Crystal & Case & Method & Remark & Energy ΔE relative to a phase-separated mixture of 0.937 MgO (B1) and 0.063 ZnO (B4) [meV per formula unit] \\
\hline
NaCl-type MgO with 1 Zn substituted for Mg per 16 formula units & zero applied stress & r²SCAN+rVV10 & not checked against measurements & 8.3 \\